First-principles data

DFT (r2SCAN) predicts that TaSi3C4 (P3m1) has a density of states within about 0.4 eV of the Fermi energy of 0.243 states/eV per atom.
DFT (PBE) gives the (100) ordered Zr0.5Hf0.5O2 surface (I-4m2) (slab thickness = 6.0 Å) an average nearest-neighbor distance ⟨dNN⟩ of 1.995 Å, a height difference between the highest and lowest nuclei in the film of 4.873 Å and a shortest interatomic distance of 1.916 Å.
DFT (PBEsol) predicts that the (010) PdPt2Co3O6 surface (C2/m) (slab thickness = 12.7 Å) has a calculated bandgap energy of 0.0 eV.
DFT (PBE) predicts that Mg6Se2STe3 (P-62m) has a bulk modulus B0 of 54 GPa.
PET-MAD-S 1.6+D3(BJ) (machine-learned potential) gives the (001) Al4GeO8 surface (C2/m) (slab thickness = 15.1 Å) an E_surf of 2.0 J/m².
When MoC (phase not stated) is measured, the work function is 3.8 eV. DFT (PBE) gives the (11-20) gamma-molybdenum monocarbide surface (P-6m2) (slab thickness = 4.3 Å) a work function of 4.2 eV.
SCAN gives a neutral missing titanium atom (v(Ti)) in titanium nitride (P63/mmc) (supercell of 36 atoms) a density of states within about 0.4 eV of the Fermi energy of 0.333 states/eV per atom.
rev-vdW-DF2 predicts that a 2D slab of Ta2PdSe6 (C2/m) (layer count 1) has a work function of 5.3 eV.
DFT (PBEsol) predicts that TaVC2 (R-3m) has a cell volume per atom of 10 Å³ per atom.
MACE-MPA-0 (machine-learned potential) gives the (100) ordered Hf0.5Ti0.5Si surface (Pmn21) (slab thickness = 5.5 Å) an E_surf of 1.9 J/m².
DFT (r2SCAN) predicts that a neutral Co-on-Al antisite (site 1 of 2) in CoPt2NiAl4 (Amm2) (under +1.5% of biaxial strain in the (001) plane (on the ordered crystal's own axes), 32-atom cell) has a density of states within about 0.4 eV of the Fermi energy of 0.387 states/eV per atom, a DOS spin polarization near EF of -17.92 %, a total magnetization of the cell of 7.769 μ_B and a maximum site-projected spin moment of 1.820 μ_B.
DFT (LDA) predicts that an indium atom occupying a tin lattice site (In(Sn)) (site 2 of 2) in Sn2SiGe3 (P3m1) (25% In-doped) has a density of states within about 0.4 eV of the Fermi energy of 0.166 states/eV per atom.